DFT results

Calculations on Ga2SnSe3 (P3m1) with r²SCAN yield a bulk modulus of 18 GPa.
With r²SCAN, we obtain for GeNbOBr5 (Cm) a bulk modulus of 7 GPa.
With r²SCAN, we obtain for tetragonal GeN<sub>2</sub>Zn (No. 115) a bulk modulus of 191 GPa.
Calculations on monoclinic N<sub>3</sub>TiV<sub>5</sub> (No. 8) with r²SCAN yield a bulk modulus of 274 GPa.
With r²SCAN+U, we obtain for Ni2FeF6 (P42/mnm) a bulk modulus of 121 GPa.
With r²SCAN, we obtain for thortveitite-type Ge<sub>2</sub>O<sub>7</sub>Sc<sub>2</sub> a bulk modulus of 155 GPa.
With r²SCAN+U, we obtain for rhombohedral B<sub>2</sub>MoNiO<sub>6</sub> (No. 148) a bulk modulus of 183 GPa.
Calculations on Ge4Te3S (R-3m) with r²SCAN+rVV10 yield a bulk modulus of 28 GPa.
With r²SCAN, we obtain for cubic Li<sub>12</sub>Mg<sub>3</sub>Si<sub>4</sub> (No. 220) a bulk modulus of 39 GPa.
With r²SCAN+U, we obtain for WO2 (P63/mmc) a bulk modulus of 93 GPa.
Calculations on rhombohedral B<sub>2</sub>O<sub>6</sub>SbSc (No. 148) with r²SCAN yield a bulk modulus of 154 GPa.
Calculations on monoclinic C<sub>5</sub>Nb<sub>5</sub>Zr (No. 12) with r²SCAN yield a bulk modulus of 259 GPa.
With r²SCAN, we obtain for cubic OY<sub>3</sub>Zr (No. 221) a bulk modulus of 71 GPa.
With r²SCAN, we obtain for orthorhombic Br<sub>6</sub>I<sub>8</sub>Pt<sub>7</sub> (No. 64) a bulk modulus of 8 GPa.
With r²SCAN+rVV10, we obtain for orthorhombic AsHgP (No. 20) a bulk modulus of 31 GPa.
Calculations on tetragonal Al<sub>2</sub>Be<sub>2</sub>CSe<sub>3</sub> (No. 115) with r²SCAN yield a bulk modulus of 95 GPa.